First-principles data

Calculations on W4Rh5Zn [P4/mmm, #123] with HSEsol yield a theoretical band gap of 0.00 eV. Calculations on the YPd2Au8 (100) surface [C2/m, #12] (14.4 Å film) with HSE yield a theoretical band gap of 0.00 eV. With GGA-PBEsol, we obtain for Ag8Au2Sn2Bi3Sb [Fmm2] a theoretical band gap of 0.00 eV. With GGA-PBEsol, we obtain for the Hf3PdNi2Al3 (10-10) surface [P-62m, #189] (18.0 Å film) a theoretical band gap of 0.00 eV. With r²SCAN, we obtain for the (10-10) surface of Ti6MnP2 [P-62m] (11.7 Å film) (remark: doubtful) a theoretical band gap of 0.00 eV. With HSE, we obtain for Sc2Te3 (scandium(III) telluride) [R-3c, #167] a theoretical band gap of 0.85 eV. With GGA-PBEsol, we obtain for the Zr3IrNi2Zn3 (10-10) surface [P-62m, #189] (6.1 Å film) a theoretical band gap of 0.00 eV. With sX-LDA, we obtain for Zn4SnPbGe2As8 [C2, #5] a theoretical band gap of 0.38 eV. Calculations on the Ca5Zn4Ge (110) surface [P4/mmm, #123] (10.1 Å film) with HSEsol yield a theoretical band gap of 0.00 eV. With HSE, we obtain for the Cu2SiS3 (010) surface [Imm2, #44] (10.8 Å film) a theoretical band gap of 1.37 eV. Experiment gives bulk Cu2SiS3 (phase not stated) a band gap of 2.56 eV. Calculations on Rh4Pd [Immm] with r²SCAN+rVV10 yield a theoretical band gap of 0.00 eV. Calculations on CdI2-type vanadium(II) bromide [P-3m1, #164] with LDA (VWN) (remark: not the ground state) yield a theoretical band gap of 0.69 eV. With BLYP, we obtain for Ba2ZnBi2 [Ibam, #72] a theoretical band gap of 0.26 eV. With GGA-PBEsol, we obtain for BaEr2NiO5 [Immm] a theoretical band gap of 0.00 eV. With HSE12, we obtain for the Pd3Au3Cu2 (100) surface [Immm, #71] (5.9 Å film) a theoretical band gap of 0.00 eV. With optPBE-vdW, we obtain for the BaSr2RhO5 (010) surface [Immm, #71] (8.9 Å film) a theoretical band gap of 0.00 eV.